Calculated properties

zinc-blende AlSb(110) on top of chalcopyrite AgAlTe<sub>2</sub>(110), fit 3 by r²SCAN+rVV10 with HSE06 band edges (remark: this method missed its lab check) → valence band offset E<sub>v</sub>(AlSb) − E<sub>v</sub>(AgAlTe<sub>2</sub>) 0.50 eV, conduction band offset E<sub>c</sub>(AlSb) − E<sub>c</sub>(AgAlTe<sub>2</sub>) 0.09 eV
cubic YNiBi(110) on top of tetragonal ZnSnP<sub>2</sub>(110) by r²SCAN+rVV10 with HSE06 band edges → valence band offset E<sub>v</sub>(YNiBi) − E<sub>v</sub>(ZnSnP<sub>2</sub>) 0.84 eV, conduction band offset E<sub>c</sub>(YNiBi) − E<sub>c</sub>(ZnSnP<sub>2</sub>) -0.65 eV
4H SiC(10-10) on P42/mnm ZnF2(110) by r²SCAN+rVV10 with HSE06 band edges → valence band offset E<sub>v</sub>(SiC) − E<sub>v</sub>(ZnF<sub>2</sub>) 3.24 eV, conduction band offset E<sub>c</sub>(SiC) − E<sub>c</sub>(ZnF<sub>2</sub>) 0.23 eV
cubic PbS(100) on top of hexagonal MoTe<sub>2</sub>(0001) by r²SCAN+rVV10 with HSE06 band edges → valence band offset E<sub>v</sub>(PbS) − E<sub>v</sub>(MoTe<sub>2</sub>) 0.55 eV
tetragonal AgInS<sub>2</sub>(110) on top of tetragonal InGaAs<sub>2</sub>(112) [zincblende (110)], fit 2 by r²SCAN+rVV10 with HSE06 band edges (remark: not checked against measurements) → valence band offset E<sub>v</sub>(AgInS<sub>2</sub>) − E<sub>v</sub>(InGaAs<sub>2</sub>) -0.95 eV, conduction band offset E<sub>c</sub>(AgInS<sub>2</sub>) − E<sub>c</sub>(InGaAs<sub>2</sub>) -0.06 eV
cubic GaSb(110) on top of post-perovskite CaPtO<sub>3</sub>(110) by r²SCAN+rVV10 with HSE06 band edges → valence band offset E<sub>v</sub>(GaSb) − E<sub>v</sub>(CaPtO<sub>3</sub>) 0.99 eV, conduction band offset E<sub>c</sub>(GaSb) − E<sub>c</sub>(CaPtO<sub>3</sub>) -1.51 eV
Pnma Sb2Se3(100) on Pnma La2TiO5(100) by r²SCAN+rVV10 with HSE06 band edges → valence band offset E<sub>v</sub>(Sb<sub>2</sub>Se<sub>3</sub>) − E<sub>v</sub>(La<sub>2</sub>TiO<sub>5</sub>) 1.93 eV, conduction band offset E<sub>c</sub>(Sb<sub>2</sub>Se<sub>3</sub>) − E<sub>c</sub>(La<sub>2</sub>TiO<sub>5</sub>) -1.83 eV
trigonal BaMg<sub>2</sub>Sb<sub>2</sub>(0001) on top of cubic ScF<sub>3</sub>(100) by r²SCAN+rVV10 with HSE06 band edges → valence band offset E<sub>v</sub>(BaMg<sub>2</sub>Sb<sub>2</sub>) − E<sub>v</sub>(ScF<sub>3</sub>) 6.66 eV, conduction band offset E<sub>c</sub>(BaMg<sub>2</sub>Sb<sub>2</sub>) − E<sub>c</sub>(ScF<sub>3</sub>) -0.96 eV
Pmc21 AlInN2(010) [wurtzite (10-10)] on P63mc AlN(11-20) by r²SCAN+rVV10 with HSE06 band edges → valence band offset E<sub>v</sub>(AlInN<sub>2</sub>) − E<sub>v</sub>(AlN) 0.94 eV, conduction band offset E<sub>c</sub>(AlInN<sub>2</sub>) − E<sub>c</sub>(AlN) -2.19 eV
monoclinic Ag<sub>2</sub>SiS<sub>3</sub>(001) on top of orthorhombic CaBr<sub>2</sub>(010) by r²SCAN+rVV10 with HSE06 band edges → valence band offset E<sub>v</sub>(Ag<sub>2</sub>SiS<sub>3</sub>) − E<sub>v</sub>(CaBr<sub>2</sub>) 1.90 eV, conduction band offset E<sub>c</sub>(Ag<sub>2</sub>SiS<sub>3</sub>) − E<sub>c</sub>(CaBr<sub>2</sub>) -1.48 eV
hexagonal InGaO<sub>3</sub>(0001) on top of hexagonal K<sub>3</sub>Sb(0001) by r²SCAN+rVV10 with HSE06 band edges → valence band offset E<sub>v</sub>(InGaO<sub>3</sub>) − E<sub>v</sub>(K<sub>3</sub>Sb) -3.44 eV, conduction band offset E<sub>c</sub>(InGaO<sub>3</sub>) − E<sub>c</sub>(K<sub>3</sub>Sb) -1.01 eV
tetragonal Si<sub>3</sub>Ge(112) [diamond structure (110)] on top of mullite-type Bi<sub>2</sub>Al<sub>4</sub>O<sub>9</sub>(010) by r²SCAN+rVV10 with HSE06 band edges → valence band offset E<sub>v</sub>(Si<sub>3</sub>Ge) − E<sub>v</sub>(Bi<sub>2</sub>Al<sub>4</sub>O<sub>9</sub>) 2.99 eV, conduction band offset E<sub>c</sub>(Si<sub>3</sub>Ge) − E<sub>c</sub>(Bi<sub>2</sub>Al<sub>4</sub>O<sub>9</sub>) -0.04 eV